## Ir1 Na4 O5 [I4]
r2SCAN shifted to the HSE06 gap results
long-wavelength index of refraction: 2.15
electronic contribution to the dielectric constant: 4.62
index of refraction at 589 nm: 2.49
long-wavelength refractive-index anisotropy: 0.296
birefringence Δn at 589 nm: 0.561
E_onset (direct absorption, α = 1/μm): 2.16 eV